Simulation summary

At the RPBE on r2SCAN geometries level, germanium in place of an tungsten atom in amorphous Ru46W28N26 (unweighted average over sites) (remark: not checked against measurements; a learned potential made the glass; only 1 site gave a value; sites were chosen for an easy hop of the host's atom) shows a defect-pair binding energy with a neighbouring V_W (positive: attractive, negative: repulsive) of -0.51 eV and an activation energy of the vacancy hop relative to that of W itself (difference in barriers minus vacancy binding) of 0.07 eV.

At the PBEsol on r2SCAN geometries level, titanium in place of an tungsten atom in amorphous Ni55W45 (unweighted average over sites) (remark: not checked against measurements; a learned potential made the glass; only 1 site gave a value; sites were chosen for an easy hop of the host's atom) shows a defect-pair binding energy with a neighbouring V_W (positive: attractive, negative: repulsive) of 0.03 eV and a vacancy-mediated migration barrier into an adjacent W vacancy of 0.33 eV.

According to PBEsol on r2SCAN geometries, germanium in place of an tungsten atom in amorphous WSi2 (unweighted average over sites) (remark: not checked against measurements; a learned potential made the glass; some hops differ from the host atom's; only 2 sites gave a value; sites were chosen for an easy hop of the host's atom) has a defect-pair binding energy with a neighbouring V_W (positive: attractive, negative: repulsive) of 0.28 eV.

According to r2SCAN, platinum in place of an tungsten atom in amorphous Ru46W28N26 (unweighted average over sites) (remark: not checked against measurements; a learned potential made the glass; only 2 sites gave a value; sites were chosen for an easy hop of the host's atom) has a defect-pair binding energy with a neighbouring V_W (positive: attractive, negative: repulsive) of -0.10 eV, a vacancy-mediated migration barrier into an adjacent W vacancy of 1.17 eV and an activation energy of the vacancy hop relative to that of W itself (difference in barriers minus vacancy binding) of -0.03 eV.

At the PBEsol on r2SCAN geometries level, gallium in place of an tungsten atom in amorphous W2C (unweighted average over sites) (remark: not checked against measurements; a learned potential made the glass; only 1 site gave a value; sites were chosen for an easy hop of the host's atom) shows a defect-pair binding energy with a neighbouring V_W (positive: attractive, negative: repulsive) of -1.17 eV, a vacancy-mediated migration barrier into an adjacent W vacancy of 0.66 eV and an activation energy of the vacancy hop relative to that of W itself (difference in barriers minus vacancy binding) of 0.87 eV.